Compound  Case  Theory  Net moment [μB per atom]
(010) oP10-iron tetraboride surface  5.3 Å thin film  DFT-PBEsol  0.09